A freestanding sheet of PbCdI4 (C2/m) (2 layers thick) was studied in SCAN+rVV10, where its E_vac − E_CBM equals 3.86 eV.
Within r²SCAN, MnBe5Te6 (Cm) is found to have a mh* (harmonic average over directions) of 0.320 m₀, a GH of 33.09 GPa, a polycrystalline Young's modulus (Hill) of 82.75 GPa, a largest local spin magnetic moment μ_spin of 4.444 μB, an alloy formation enthalpy from the F-43m parent compounds BeTe and MnTe of 22.55 meV/atom and a ν (Hill average) of 0.251.
Within WC, MnZn2N3(100) (Cmc21) (4.7 Å thick film) (remark: not the ground state) is found to have a density of states within about 0.2 eV of the Fermi energy of 0.258 states/eV per atom, a spin polarization P close to the Fermi level of 2.31 % and a largest local spin magnetic moment μ_spin of 1.550 μB.
Y2Ni2O5 (P42/m) was studied in HSE, where its elastic tensor component C44 equals 45.63 GPa, its ν (Hill average) equals 0.319, its longitudinal wave velocity of the polycrystalline aggregate equals 6.593 km/s, its transverse elastic wave velocity in the polycrystal equals 3.397 km/s and its Debye temperature ΘD from the average sound velocity equals 503.9 K.
Within LDA, substitutional Si on the P site (SiP) (site 1 of 2) in Al3P2Sb (P3m1) (substitution level 1/18) (remark: doubtful: it includes the strain energy of another functional's geometry) is found to have a substitution energy of 1.44 eV.
KLiS(100) (P4/nmm) (12.8 Å thick film) was studied in HISS, where its E_vac − E_CBM equals 1.23 eV.
Within GGA-PBEsol, Na6AsBi(11-20) (P-6m2) (5.2 Å thick film) is found to have an IP of 2.89 eV.
Within r²SCAN, the (11-20) surface of BaSr2Ca4 (P3m1) (8.0 Å film) is found to have a surface energy σ of 0.44 J m⁻².
NiAu2Zn2 (C2/m) was studied in PBEsol+DMFT, where its largest lasting magnetic moment of any d shell in the paramagnetic regime equals 0.116 μB, its largest instantaneous d-shell magnetic moment equals 0.933 μB and its m*/m_band equals 1.313.
Within PET-OMat-S (machine-learned potential), Hf2ZrNbN3 (R3m) (remark: without LO-TO splitting) is found to have a top zone-centre optical mode of 553 cm⁻¹.
Y substituting for La (4-fold site) in La3O4At (P4/mmm) (1 in 12) was studied in HSE, where its calculated largest energy gap near the Fermi level equals 3.698 eV and its calculated HOMO-LUMO gap equals 3.698 eV.
Within MVS, PdAu4In (C2/m) is found to have a density of states within about 0.2 eV of the Fermi energy of 0.285 states/eV per atom.
La5YSb6 (C2/m) was studied in r²SCAN, where its density of states within about 0.4 eV of the Fermi energy equals 0.116 states/eV per atom.
A neutral Bi-on-Te antisite defect (BiTe) in La2BiSbTe2 (P-4m2) (24-atom supercell, referenced to the pure elements) was studied in r²SCAN, where its formation energy equals 2.18 eV.
Within rev-vdW-DF2, a freestanding sheet of InSiS3 (C2/m) (2 layers thick) is found to have a cleavage energy Ecl of 0.29 J m⁻².
Within HSE, MgZr4Cu(101) (P4/mmm) (12.1 Å thick film) is found to have a density of states within about 0.2 eV of the Fermi energy of 0.651 states/eV per atom.
Within LDA, RbLi2SbBr6(11-20) (R-3) (10.3 Å thick film) is found to have an E_vac − E_CBM of 4.11 eV.
gamma-Nb4N3 (I4/mmm) was studied in PBEsol+DMFT, where its largest lasting magnetic moment of any d shell in the paramagnetic regime equals 0.102 μB and its largest instantaneous d-shell magnetic moment equals 1.631 μB.
Pb substituting for V in MnV2O4 (I41/amd) (1 in 8) was studied in r2SCAN+rVV10 (remark: not the ground state; doubtful: the reference from which the result counts may be unsound), where its substitution energy equals 4.25 eV.
Substitutional F on the O site (FO) (site 2 of 2) in LiBiZr2O6 (R3) (dopant: F, 8.33%) was studied in HLE16, where its calculated largest energy gap near the Fermi level equals 1.782 eV and its calculated HOMO-LUMO gap equals 1.322 eV.
Ti4SiBi2 (I4/mcm) was studied in GGA-PBEsol, where its lowest zone-center optical phonon frequency (negative if imaginary) equals 69.50 cm⁻¹.
A freestanding sheet of HfTeSe4 (P2/m) (4 layers thick) was studied in LDA (remark: doubtful), where its mh* (harmonic average over directions) equals 0.239 m₀.
Within HSEsol, the (101) surface of RhAuIn4 (P4/mmm) (3.7 Å film) (remark: doubtful) is found to have a workfunction of 4.01 eV.
Within HSE, the (010) surface of Li2S (Pnma) (7.5 Å film) is found to have a calculated smallest direct gap of 3.934 eV.